DFT results

| crystal | symmetry | method | remark | formation energy [eV per atom] |
|---|---|---|---|---|
| VNbCN | P-6m2 | PET-OMAD-S (machine-learned potential) | - | -0.74 |
| CuNbO3 | R-3c | DFT (r2SCAN) | doubtful: it includes the strain energy of another functional's geometry | -2.02 |
| LaNiIn2 | Cmmm | PET-OMat-S (machine-learned potential) | - | -0.42 |
| Ta2NbC3 | P-62m | DFT (r2SCAN) | - | -0.24 |